First-principles data

Task: estimate the N12 result for KTlPbI₄ (No. 8).
Answer: enthalpy of formation -0.8 eV/atom